Simulation summary

| compound | space group | method | net magnetic moment μ [μB/atom] |
|---|---|---|---|
| fluorite-type CoSi2 | Fm-3m | GGA-PBE | 0.00 |